Simulation summary

PBE0 predicts that ZnN2H4Se in P21, monoclinic has a theoretical widest gap near the Fermi level of 4.384 eV and a theoretical gap between filled and empty levels of 4.384 eV.